First-principles data

wurtzite ZnO (P63mc), Pb on Zn's site, charge +1, spin 1/2, about C3v symmetry, nucleus: Zn with 4 O at 1.96 to 2.02 Å, 5.19 Å from the atom with the most spin / DD-PBE0 on HSE06 geometries / zinc-67 nuclear quadrupole coupling constant (NQCC) 7.89 MHz / net unpaired spin inside the atomic Voronoi polyhedron 0.001 electrons
cubic GaAs, pair made of Zn substituting for Ga and Si substituting for As, charge -1, spin 1/2, about C3v symmetry, nucleus: Zn with 3 As at 2.43 Å and 1 Si at 2.55 Å, part of the defect, 2.55 Å from the atom with the most spin / HSE06 / zinc-67 nuclear quadrupole coupling constant (NQCC) 18.1 MHz / asymmetry parameter of the electric-field-gradient (EFG) tensor 0.00 / net unpaired spin inside the atomic Voronoi polyhedron 0.141 electrons / s contribution to the site's PAW-sphere spin magnetisation 0.002 electrons / integrated p spin density inside the atomic PAW sphere 0.056 electrons / atomic d spin population ρd (PAW sphere) 0.009 electrons
bixbyite In2O3 (Ia-3), N on O's site next to Zn on In's site, charge +1, spin 1/2, on the In site with 6 O at a mean 2.19 Å, about C1 symmetry, nucleus: Zn with 5 O at 2.02 to 2.15 Å, part of the defect, 2.34 Å from the atom with the most spin / DD-PBE0 on HSE06 geometries / zinc-67 nuclear quadrupole coupling constant (NQCC) 24.3 MHz / net unpaired spin inside the atomic Voronoi polyhedron 0.013 electrons
InGaZnO4 (P2/m), Os on Ga's site, Ga and Zn ordered in rows, charge 0, spin 3/2, about Cs symmetry, nucleus: Zn with 4 O at 1.96 to 2.01 Å, 3.54 Å from the atom with the most spin, mean of 2 alike / HSE06 (remark: the sign means little, as η is near 1) / zinc-67 nuclear quadrupole coupling constant (NQCC) 6.46 MHz / asymmetry parameter of the electric-field-gradient (EFG) tensor 1
α-Al2O3 (R-3c), Zn on Al's site next to interstitial H, charge -1, spin 1/2, about C3 symmetry, nucleus: Zn with 1 H at 1.77 Å and 6 O at 1.99 to 2.15 Å, part of the defect, 1.77 Å from the atom with the most spin / r2SCAN on HSE06 geometries (remark: this charge is never the stable one) / zinc-67 nuclear quadrupole coupling constant (NQCC) 3.44 MHz / net unpaired spin inside the atomic Voronoi polyhedron 0.029 electrons
wurtzite GaN (P6_3mc), pair made of Zn substituting for Ga and As substituting for N, charge 0, spin 1/2, about Cs symmetry, nucleus: Zn with 3 N at 1.96 Å and 1 As at 2.37 Å, part of the defect, 2.37 Å from the atom with the most spin / r2SCAN on HSE06 geometries / zinc-67 nuclear quadrupole coupling constant (NQCC) 51.2 MHz / net unpaired spin inside the atomic Voronoi polyhedron 0.099 electrons